Simulation summary

Formula & System & Theory & Remark & Energy of the transition state relative to the gas-phase reactant [eV] \\
\hline
decomposition of CH$_{3}$CH(CH$_{3}$)OH* to CH$_{3}$C(CH$_{3}$)OH* + H* on the (0001) surface of ruthenium precovered with ethylbenzene at 1.3 molecules per square nanometer & 1.59 nm² cell, PhEt: ethylbenzene & r²SCAN+rVV10//rev-vdW-DF2 & the same calculation in rev-vdW-DF2 missed its lab check on clean surfaces' barriers; any barrier to entering the layer is left out & -0.22 \\
HCOOH* decomposition to HCOO* and H* on the (111) face of iridium carrying 3.1 acetylacetonate groups per square nanometer & 1.61 nm² cell, acac: acetylacetonate & r²SCAN+rVV10//rev-vdW-DF2 & the same calculation in rev-vdW-DF2 missed its lab check on clean surfaces' barriers; the layer has a lower arrangement that the search missed; counts from the reactant's rearranged layer; the top may be too high, as its layer is in a higher form than the reactant's; the search may have missed a lower arrangement of the layer; any barrier to entering the layer is left out & -0.15 \\
surface reaction CH$_{3}$CH$_{2}$OH_ads → CH$_{3}$CHOH_ads + H_ads on Mo(110) with 2.9 × 10¹⁴ cm⁻² of preadsorbed (CH$_{3}$)$_{3}$CN & simulation cell of 1.75 nm² in the surface plane & r²SCAN+rVV10//rev-vdW-DF2 & the same calculation in rev-vdW-DF2 missed its lab check on clean surfaces' barriers; any barrier to entering the layer is left out & -0.01 \\
reaction Ni(dmap)2* → Ni(CH3N(CH3)CHCH(CH3)O)(dmap)* + H* on Ni/Si-terminated NiSi(111) precovered with 3.9 CH3 per nm² & 1.54 nm² cell, dmap: 1-dimethylamino-2-propoxide & rev-vdW-DF2 & this method missed its lab check on clean surfaces' barriers; the layer rearranges into a higher form than its reference, and a lower one may exist & -0.52 \\
surface reaction HCHO_ads → HCO_ads + H_ads on Rh(111) with 3.0 × 10¹⁴ cm⁻² of preadsorbed PF$_{3}$ & simulation cell of 1.01 nm² in the surface plane & r²SCAN+rVV10//rev-vdW-DF2 & the same calculation in rev-vdW-DF2 missed its lab check on clean surfaces' barriers; any barrier to entering the layer is left out; the slab's lower magnetic state isn't used & -1.31 \\